Simulation summary

vdW-DF2 predicts that BiGaO2S (P4mm) has a bulk modulus of 81 GPa.

GGA-PBEsol predicts that scheelite-type bismuth arsenate has a bulk modulus of 140 GPa.

PET-OMAD-S (machine-learned potential) predicts that Al5 P1 Sb4 (I4̄) has a bulk modulus of 56 GPa.

HSE gives CoGa2 (P4/mmm) a bulk modulus of 137 GPa.

PET-OMat-S (machine-learned potential) gives Al4 Bi4 Ga1 In1 P2 (Cm) a bulk modulus of 46 GPa.

PET-OMat-S (machine-learned potential) gives TaVPt6 (Cmmm) a bulk modulus of 244 GPa.

BEEF-vdW predicts that WRuCo2 (P4/mmm) has a bulk modulus of 276 GPa.

rVV10 predicts that Se7 Te1 W3 Zr1 (P3m1) has a bulk modulus of 47 GPa.

PET-OMAD-S+D3(BJ) (machine-learned potential) gives Hg1 Mg1 Se4 Zn2 (P4̄m2) a bulk modulus of 59 GPa.

GGA-PBEsol predicts that Nb1 Ni1 V2 (P4/mmm) has a bulk modulus of 195 GPa.

GGA-PBEsol gives Mg1 O6 Sr1 Ti2 (Fm3̄m) a bulk modulus of 189 GPa.

GGA-PBEsol gives In1 Mo3 (P4/mmm) a bulk modulus of 185 GPa.

rVV10 gives S1 Sb4 Se1 (P1̄) a bulk modulus of 19 GPa.

HSEsol gives Pd2 W1 (Immm) a bulk modulus of 289 GPa.

PET-OMAD-S (machine-learned potential) gives Ge1 N4 Si1 Zn2 (Pm) a bulk modulus of 165 GPa.

GGA-PBEsol gives C5 Zr6 (C2/m) a bulk modulus of 197 GPa.

GGA-PBEsol gives In4Cu4BiSb3 (P-43m) a bulk modulus of 73 GPa.

MACE-MPA-0 (machine-learned potential) predicts that Hf1 Nb1 Sn1 Ti1 (P4mm) has a bulk modulus of 124 GPa.

PET-OMAD-S (machine-learned potential) predicts that Y2CuGa (Fm-3m) has a bulk modulus of 66 GPa.

GGA-PBEsol predicts that Au1 Mg2 Sc1 (P4mm) has a bulk modulus of 59 GPa.

GGA-PBEsol gives Nb1 Ta2 W5 (Pmm2) a bulk modulus of 268 GPa.

GGA-PBEsol gives MgGeN₂ (magnesium germanium nitride) (R3̄m) a bulk modulus of 198 GPa.

HSE gives LaY2Cu (P4mm) a bulk modulus of 43 GPa.

GGA-PBEsol predicts that Cd2 Mg1 Se3 (P3̄m1) has a bulk modulus of 69 GPa.